Simulation summary

* LiLa2ReO6 [P21/c], (010) surface, 11.3 Å film: PBEsol average DOS within approximately ±0.2 eV of the Fermi level 0.322 states/eV per atom, spin polarisation in the vicinity of the Fermi level 95.06 %